orthorhombic AlB2N2P(100) slab in Imm2, No. 44, 3.8 Å thin film by PBE+D3 => density of states within about 0.2 eV of the Fermi level 0.386 states/eV per atom
monoclinic FeMnO7V2 in C2, No. 5, neutral O monovacancy (site 2 of 4), supercell size: 33 atoms, reference: pure elements by GGA-PBE => formation energy 4.25 eV
orthorhombic O4SiSn in Pmn2_1, No. 31 by HSE06@PBE => calculated band gap 3.95 eV
RuB2 in Pmmn, (100) surface, 7.1 Å film by DFT-LDA (remark: doubtful: it includes the strain energy of another functional's geometry) => surface energy 3.44 J/m2